| Formula | Space group | Case | Method | Remark | Result |
|---|---|---|---|---|---|
| indium(III) phosphide | - | (B_In–H_i) defect complex, charge -1, atom: P with 1 B at 2.05 Å and 3 In at 2.57 to 2.60 Å, 2.0 Å from the defect | PBEsol ΔSCF on r2SCAN geometries | such values missed their lab check, which had only other elements; one k-point can split like atoms by about 0.3 eV | P 2p core-level shift relative to the perfect crystal -0.01 eV |
| gallium(III) phosphide | - | (Cd_Ga–V_Ga) defect complex, charge -2, atom: P with 2 Ga at 2.39 to 2.40 Å, 1 P at 2.45 Å and 1 Cd at 2.76 Å, 1.7 Å from the defect | PBEsol ΔSCF on r2SCAN geometries | such values missed their lab check, which had only other elements; one k-point can split like atoms by about 0.3 eV; less sure, as charge may have moved towards the hole | P 2p core-level shift relative to the perfect crystal -0.40 eV |
| 4H-SiC | P63mc | P on Si's site next to Sc on Si's site, 4H polytype, charge 0, on the Si site with 4 C at 1.88 to 1.89 Å, atom: P with 4 C at 1.75 to 1.83 Å, part of the defect | HSE06 ΔSCF on r2SCAN geometries | such values missed their lab check, which had only other elements | ΔEB(P 2p) relative to P_Si (q = +1) -0.52 eV |